DFT results

* the gas-phase dissociative electron attachment e⁻ + TeO(OH)2 → Te(OH)2⁻ + O: B2GP-PLYP-D3(BJ)//ωB97X-D3(BJ) (remark: not checked against measurements) thermochemical threshold energy at 0 K 3.10 eV
* gas-phase dissociation AlMe3(C2H4) → AlMe2(C2H4) + CH3: B2GP-PLYP-D3(BJ)//ωB97X-D3(BJ) (remark: not checked against measurements) bond dissociation energy at 0 K 2.64 eV
* conversion of [Mn(H2O)6]²⁺ to dissolved [Mn(C2O4)(H2O)4] in water with uptake of one C2O4²⁻ and loss of 2 H2O, ligand, in any protonation state: oxalate: r²SCAN-D4/SMD//B3LYP-D4 with no outer waters (remark: the same calculation in ωB97M-V/SMD missed its lab check; the method's mean absolute error on like measurements is 8.8 log units) log10 of the binding constant at 25 °C 13.3
* Ir (iridium) (Fm-3m, #225), isolated 1.11 nm thick (111) slab, 5 atomic layers, 300 K, current along [1-21]: PBEsol + non-self-consistent spin-orbit coupling on rescaled r²SCAN geometries (remark: not checked against measurements) ballistic conductance per width (Fermi level shifted by -0.2 eV) 24.7 G₀/nm, ballistic conductance per width (Fermi level shifted by -0.1 eV) 25.5 G₀/nm, ballistic conductance per width (Fermi level shifted by +0.1 eV) 23.2 G₀/nm, ballistic conductance per width (Fermi level shifted by +0.2 eV) 22.5 G₀/nm
* GaN (gallium mononitride), As-for-Ga substitution (AsGa), net spin 0 μB at charge +2 and 1 μB at charge +1: DFT-HSE06 (remark: one charge is never the lowest (negative U); such values missed their lab check) relaxation energy (charge +2, from the geometry of charge +1) 1.45 eV, Huang Rhys factor (charge +2, from the geometry of charge +1) 22, effective phonon energy (charge +2, along the +2/+1 configuration coordinate) 64 meV, effective phonon energy (charge +1, along the +2/+1 configuration coordinate) 41 meV, emission width at 0 K (hole capture at charge +1) 0.65 eV
* bare a-InGaZnO4 surface, Ta atom (bonded to 5 N, and to O of the surface) of intact adsorbed Ta(NMe2)5, coverage 0.86 per nm²: PBEsol ΔSCF on r²SCAN+rVV10 geometries (remark: its lab check passed, but had no case like this; one small patch, and a learned potential made the glass; partly dissociated, with a bond stretched by over 18%; its calibration, in a metal, may not carry over; at best metastable, as a reacted form is lower; a bond of the surface opens; less sure for a transition metal in a compound) core-level Ta 4f7/2 binding energy (from the vacuum level of the adsorbate-free surface, calibrated to one measured line) 30.11 eV
* low-cristobalite SiO2(101) (single-silanol coverage: 4.9 nm⁻²), band of the O-H stretch of hydrogen-bonded OH bonded to Si (one mode per cell) at the reacting site after the step O-H* + Ru(EtCp)(dmpd) → O-Ru(EtCp)* + Hdmpd (dmpd = 2,4-dimethylpentadienyl), 1.6 nm² cell: r²SCAN+rVV10 (remark: the product may have lower forms) mean length of the stretching bonds 0.978 Å, Cartesian force constant between the bond's two atoms (along the bond) 42.9 eV/Å², hydrogen-bond length from H to O 2.04 Å
* NiAl (Pm-3m), randomly placed interstitial O atoms, 6.1 per 100 lattice sites: r²SCAN on PBEsol geometries (remark: not fully relaxed) rough share of the projected density of states at the Fermi level (on Ni) 90 %, rough share of the projected density of states at the Fermi level (on Al) 8 %, rough share of the projected density of states at the Fermi level (on O) 3 %
* monoclinic hafnium(IV) oxide, Nb-for-Hf substitution (NbHf), charge -1, spin 1, about C1 symmetry, nucleus: Hf with 7 O at 2.05 to 2.26 Å, 3.39 Å from the atom with the most spin: DD-PBE0 on HSE06 geometries net spin on the atom (in its Voronoi cell) 0.010 electrons
* Ti5Si3 (pentatitanium trisilicide) (P63/mcm, #193), vacancy-mediated Ti self-diffusion jump, 3.22 Å jump with fractional vector -0.25, 0.25, 0, from the 6g Ti site to an equivalent one: RPBE + a wind-force scattering model (remark: the same calculation in r2SCAN missed its lab check; may be far off, as the crystal has few carriers; rough, as the atom's moment jumps along the path; not relaxed in its magnetic state; its sign is often wrong in transition metals) electron-wind coefficient K, the wind's effective charge times the resistivity (negative if pushed along the electron flow) (current along the jump) 610 μΩ cm
* gaseous NbBr3, name: niobium tribromide: B2GP-PLYP-D3(BJ)//ωB97X-D3(BJ) (remark: the singlet is spin-contaminated, so the true gap is probably about twice this) electronic energy of the singlet relative to the triplet 0.22 eV
* the gas-phase dissociative electron attachment e⁻ + SnCl2Br2 → SnClBr2⁻ + Cl: B2GP-PLYP-D3(BJ)//ωB97X-D3(BJ) (remark: not checked against measurements) thermochemical threshold energy at 0 K -0.63 eV
* SF6 adsorbed on bare W(110), coverage 0.88 per nm², reacted: split into SF (on W) and 5 × F (on W), 5 S-F bonds opened: r²SCAN+rVV10 (remark: this method missed its lab check; other products may be lower) reactive adsorption energy from the gas (negative if exothermic) -11.84 eV
* perovskite SrTiO3 supercell of 8 formula units with 2 O replaced by N and another 1 O removed, lowest arrangement found, stress-free, space group P1, pseudocubic axes a ≤ b ≤ c, single domain at 0 K and fixed strain: DFT-PBEsol (remark: the same calculation in r2SCAN+rVV10 missed its lab check; a very soft mode makes the permittivity uncertain along one axis; functionals disagree on whether it's polar; the cell is polar, so this may be a frozen ferroelectric's response; omits the quantum motion that keeps real SrTiO3 non-polar) mean static permittivity 220, static permittivity along a 190, static permittivity along b 341, static permittivity along c 127
* YAG (yttrium aluminium garnet), N-for-O substitution (NO): DD-RSH-CAM (remark: this method missed its lab check on levels) zero phonon line (hole capture at charge -1) 4.08 eV, relaxation energy (hole capture at charge -1) 1.31 eV, mean phonon energy (hole capture at charge -1) 71 meV, lower bound on the Huang Rhys factor (hole capture at charge -1) 18.6, classical barrier to nonradiative capture (hole capture at charge -1) 1.46 eV, emission peak if radiative (hole capture at charge -1) 2.77 eV
* gaseous SiMe2(OMe)2, name: dimethoxydimethylsilane: ωB97M-V//ωB97X-D3(BJ) (remark: not checked against measurements) vertical ionization energy 10.06 eV, adiabatic ionization energy 9.27 eV
* sapphire (aluminum(III) oxide), N-N pair (NO–NO), charge 0, atom: Al with 4 O at 1.80 to 2.19 Å and 2 N at 1.82 to 1.95 Å, 1.8 Å from the defect: PBEsol ΔSCF on r²SCAN geometries (remark: such values missed their lab check, which had only other elements) core-level Al 2p binding-energy shift (relative to the perfect crystal) -0.81 eV
* Ag at the Σ = 9 (221)[1-10] symmetric tilt grain boundary in fcc Cu, 1.3 solute atoms per nm²: DFT-r2SCAN (remark: this method missed its lab check) segregation energy from its most stable site in bulk Cu (negative if bound) (most stable site) -0.24 eV
* W native oxide, modeled as a-WO3 with 4.1 OH/nm², reaction O-H* + Hf(NEtMe)4 → O-Hf(NEtMe)3* + HNEtMe (Hf(NEtMe)4 = tetrakis(ethylmethylamido)hafnium), 1.46 nm² cell, gas at 10 Pa: transition-state theory on HSE06-D3(BJ)//r²SCAN+rVV10 (remark: r2SCAN+rVV10 missed its lab check on sticking probabilities; an upper limit; no saddle was found; one patch of a glass that a learned potential made) log10 of the reaction probability per collision (250 °C) 0.0
* aqueous conversion of [Ti(H2O)6]³⁺ (octahedral, doublet) to [Ti(H2O)7]³⁺ (capped trigonal prismatic, doublet), balanced by liquid water: ωB97M-V/SMD//B3LYP-D4 with no outer waters (remark: not checked against measurements) standard Gibbs energy change at 25 °C 19.2 kJ/mol
* the reaction Mo((CH3)3CN)* → Mo* + (CH3)3CN* on Mo(321): harmonic transition-state theory on optB88-vdW//rev-vdW-DF2 (remark: the same calculation in rev-vdW-DF2 missed its lab check on barriers) log10 of the forward rate constant in s⁻¹ (200 °C) 6.2, log10 of the forward rate constant in s⁻¹ (300 °C) 7.3, log10 of the forward rate constant in s⁻¹ (400 °C) 8.2, log10 of the backward rate constant in s⁻¹ (300 °C, per site at unit coverages) 8.0
* isolated slab with 5 metal-atom layers built from bulk P21/c Hf0.5Zr0.5O2 in the (-111) orientation, Hf and Zr in alternate planes, with 4 HF taken up on each face per 44 Å² cell: PBEsol on r²SCAN+rVV10 geometries (remark: not checked against measurements; sensitive to the arrangement of H) magnitude of the difference between its faces' vacuum levels 0.10 eV
* WSe2 (6 layers, stacked AbA BcB CaC AbA BcB CaC), sites lettered from the bottom, anions in capitals: optB86b-vdW (remark: not checked against measurements) lattice constant (fixed at the lone layer's) 3.297 Å, interlayer binding energy (per interface) 24.85 meV/Å², electrostatic potential step (vacuum above minus below) -253.8 mV, out-of-plane 2D polarization (positive upward) -2.247 pC/m
* clean (0001) surface of ruthenium, surface Ru atom (bonded to 9 Ru, and to C of the adsorbate; 0.1 Å above the adsorbate-free surface's top heavy atom; one of 2 alike) beside intact adsorbed RuCpEt(CO)2, coverage 0.99 per nm²: r²SCAN+rVV10 (remark: at best metastable, as a reacted form is lower) shortest bond length Ru-Ru 2.62 Å, longest bond length Ru-Ru 2.78 Å, bond length Ru-C (to the adsorbate) 2.13 Å
* clean (100)-oriented TiN surface, reaction RuO4 → RuO3* + O* at a full inhibitor layer of trichloro(propyl)silane (bound by Si(nPr)Cl3 → SiC3H7Cl2* + Cl*; 1.7 per nm²), 1.78 nm² cell, gas at 10 Pa: transition-state theory on rev-vdW-DF2//r²SCAN+rVV10 (remark: not checked against measurements; its electronic state is in doubt; with estimated vibrations) Arrhenius activation energy of the reaction from the adsorbed state (250 °C) 1.62 eV, log10 of the rate constant of the reaction from the adsorbed state in s⁻¹ (250 °C) -2.5, log10 of the reverse rate constant in s⁻¹ (250 °C) 9.4, log10 of the forward rate per site in s⁻¹, ignoring the reverse reaction (250 °C) -2.5
* CoH(PF3)4* + H* → Co(PF3)4* + H2* step on the (100) surface of CoSi with mixed Co/Si termination: RPBE//rev-vdW-DF2 (remark: this method puts whole depositions too far uphill) reaction energy (each species adsorbed separately) -0.18 eV
* amorphous phase of In-Ga-Zn-O with 3:1:1 cation stoichiometry, In atom (bonded to 5 O; 3.74 Å from the defect) at interstitial H (charge -1; as H on metal; nearest metals Zn at 1.6 Å, Zn at 1.7 Å, In at 2.6 Å, In at 2.7 Å and In at 3.5 Å): LAK on r²SCAN geometries (remark: such values missed their lab check, which had only other elements; a learned potential made the glass; usually not the lowest form at this charge; includes a lasting rearrangement of the glass) quadrupole coupling C_Q of ¹¹⁵In -271 MHz
* cyclo[CCHCHCHCHCH] adsorbed on Si-terminated C49-TiSi2(021) (axes a < c < b): RPBE//rev-vdW-DF2 (remark: the same calculation in rev-vdW-DF2 missed its lab check) formation energy (against CH4(g) and H2(g)) 7.44 eV
* gas-phase reaction CoCp(CO)(py) → CoCp(py) + CO, py: pyridine: a collision-limit estimate on PBE0-D3(BJ) (remark: not checked against measurements; a ground state's spin is unsure) log10 of an upper bound on the high-pressure rate constant in s⁻¹ (200 °C) 4.2, log10 of an upper bound on the high-pressure rate constant in s⁻¹ (300 °C) 6.5, log10 of an upper bound on the high-pressure rate constant in s⁻¹ (400 °C) 8.1
* interstitial O at the coincidence interface of C54 TiSi2(001) with Ti-terminated TiN(111), one solute atom per 1.38 nm², matched at 7:19 surface cells, rotated by 4.2°, TiN strained by -3.1% and -3.6%, with a the shortest axis and c the longest: DFT-r2SCAN (remark: this method missed its lab check; an idealized interface, with no sites tried inside the TiN; may not be fully relaxed; the host has moments that may be an artifact; the interface was relaxed in a higher electronic state; the conductor would break within itself first) Rice-Wang change in the work of separation per solute atom (negative if embrittling) (solute on the TiN fracture surface) -1.69 eV, change in the work of separation per area (solute on the TiN fracture surface) -0.20 J/m²
* H + Se system (two neutral atoms in free space), lowest electronic state found, spin-unrestricted: scalar-relativistic r²SCAN net number of unpaired spins (1.2 Å apart) 1
* Ti2AlN (P63/mmc, #194): PBEsol on rescaled r²SCAN geometries energy of formation -1.3 eV per atom